Within PBE, FeCo7 (P-6m2) (remark: doubtful: it includes the strain energy of another functional's geometry) is found to have a mixing enthalpy (reference states: Co and Fe, both in space group P63/mmc) of 8.527 meV atom⁻¹.